An N atom (in C7H14HfN3; bonded to 2 C and Hf; accepting an H bond from O) of the adsorbed product of the step O-Hf(C5H5)(NMe2)2* + N2H4 → O-Hf(C5H5)(NMe2)(NHNH2)* + HNMe2 (earlier: HfCp(NMe2)3 binds at O-H and loses NMe2 as HNMe2) on α-cristobalite SiO2(101) with 4.9 single silanols per nm² (coverage 0.61 per nm²) was studied in HSE06 ΔSCF on r2SCAN+rVV10 geometries (remark: its lab check passed, but had no case like this; the product may have lower forms), where its N 1s BE (vs. E_vac of the adsorbate-free surface, one-point calibration to experiment) equals 403.60 eV.

An In atom (bonded to 5 O; 3.66 Å from the defect) at an O vacancy holding two H (charge 0; as two H on metals; the missing O was bonded to 3 In and 1 Ga; nearest metals In at 2.1 Å, Ga at 2.2 Å, In at 2.3 Å, In at 2.4 Å and In at 3.3 Å) in amorphous In-Ga oxide (In:Ga = 3:1) was studied in DFT (r2SCAN) (remark: such values missed their lab check, which had only other elements; a learned potential made the glass), where its QCC C_Q for In-115 equals 261 MHz and its electric field gradient asymmetry parameter equals 0.60.

The band of the antisymmetric Si-C stretch of CH3 bonded to Si (mixed with the rock of CH3 bonded to Si; 2 modes per cell) at the reacting site after the step SiMe3(NMe2) → SiMe3* + NMe2* on bare α-Al2O3(0001) (1.4 nm² cell) was studied in rev-vdW-DF2 (remark: other bonds also changed, which the equation doesn't show; the product may have lower forms), where its bond length averaged over the stretching bonds equals 1.875 Å.

the reaction HMe-amd* → Me-amd* + H* on Co(0001) (HMe-amd: N,N'-dimethylacetamidine, Me-amd: N,N'-dimethylacetamidinate) was studied in optB88-vdW//rev-vdW-DF2 (remark: the same calculation in rev-vdW-DF2 missed its lab check), where its reaction barrier measured from the adsorbed reactant equals 0.52 eV and its ETS − E(gas-phase reactant) equals -1.00 eV.